{"compound": "LaThW₂B₈", "space_group": "#38", "method": "revTPSS", "remark": "doubtful: it includes the strain energy of another functional's geometry", "ΔH_mix relative to ThWB₄ (Cmmm) and LaWB₄ (Cmmm) [meV atom⁻¹]": -4.090}